Calculated properties

NaH3Se2O6 (space group Pc, #7); hybrid DFT (HSE06); calculated band gap 5.31 eV [measured: NaH3Se2O6 (P21/c): optical gap = 4.9 eV (single crystal, 298 K, approximate value, optical absorption edge)]